Task: estimate the r2SCAN meta-GGA result for TaMnRu2 (P4/mmm).
Answer: density of states within about 0.2 eV of the Fermi energy 0.454 states/eV per atom, average band velocity magnitude at E_F 3.763 10⁵ m/s, spin polarisation in the vicinity of the Fermi level 65.19 % and largest atomic spin magnetic moment 3.783 μ_B

Q: What does r2SCAN meta-GGA give for hexagonal V2Ta3CN4 (P-6m2, No. 187)?
A: The density of states within about 0.2 eV of the Fermi energy is 0.380 states/eV per atom.